Hf2ZrSn2Se10 in No. 164, +1% isotropic strain within the (0001) plane by HSE06+D3 -> calculated smallest direct gap 1.784 eV, energy relative to the unstrained cell 2.128 meV/atom, mean in-plane stress, positive in tension 1.314 GPa
RuGa2 in Fddd, +1% biaxial strain in the (001) plane by GW (G0W0 from r2SCAN) -> calculated smallest direct gap 1.466 eV
C14H18Ag2Cl4N2 in C2/m, +1.5% biaxial strain in the (001) plane by r2SCAN+D3(BJ) -> calculated smallest direct gap 0.823 eV
ordered AgAl0.5Ga0.5S0.5Te1.5 in No. 1 by SOGGA11-X -> calculated smallest direct gap 3.430 eV